Ag2NbO3 (P31m, trigonal) by DFT (r2SCAN) => calculated electronic band gap 0.0 eV
GaMoO4 (I4_1/a, tetragonal) by DFT (r2SCAN) => calculated electronic band gap 0.8 eV